Task: estimate the r2SCAN+rVV10 result for the etch step (*Ge)GeH2F + HCl(g) → *GeH + GeH2ClF(g) (HCl breaking the last Ge-Ge back bond) on Ge(111), with one H on each top Ge atom (1.25 nm² cell).
Answer: length of the new Ge-H bond in the product 1.54 Å